Within one-shot HSE06 on r2SCAN+rVV10 orbitals and geometries, a freestanding (110)-oriented ZrO2 thin film 6 cation layers thick, cut from the ferroelectric orthorhombic Pca2_1 phase (bulk P ∥ c, clean slab) (remark: not checked against measurements) is found to have an E_surf (mean of both faces) of 1.5 J m⁻², a relative energy ΔE referenced to monoclinic P21/c bulk of 648.5 meV per cation and an E_rel of the parent crystal (reference: bulk monoclinic P21/c) of 62.4 meV per cation.
Within PBEsol on r2SCAN+rVV10 geometries, a freestanding (101)-oriented Hf0.5Zr0.5O2 thin film 8 cation layers thick, cut from the ferroelectric orthorhombic Pca2_1 phase (polar axis c, Hf and Zr in alternate planes, in-plane lattice relaxed, with areas as cut, with 1 × (OH⁻ added on the positive face and H⁺ added on the negative face) per 37 Å² cell) (remark: not checked against measurements) is found to have an E_surf (mean of both faces, relative to the crystal and free H2O at 0 K) of 1.1 J m⁻², an energy with respect to the bulk monoclinic (P21/c) phase and isolated H2O at 0 K of 370.3 meV per cation and an E_rel of the parent crystal (reference: bulk monoclinic P21/c) of 55.2 meV per cation.
Within r2SCAN+rVV10, a freestanding (001)-oriented HfO2 thin film 8 cation layers thick, cut from the ferroelectric orthorhombic Pca2_1 phase (polar axis [001], positive face: F⁻ added, negative face: O → F, 1 each per 26 Å²) (remark: not checked against measurements) is found to have an E_surf (mean of both faces, relative to the crystal and free HF and H2O at 0 K) of 1.4 J m⁻², a formation energy relative to bulk monoclinic P21/c and gas-phase HF and H2O at 0 K of 326.5 meV per cation, an E_rel of the parent crystal (reference: bulk monoclinic P21/c) of 44.8 meV per cation and a vacuum level (VL) offset of the +P face with respect to the −P face of -0.79 eV.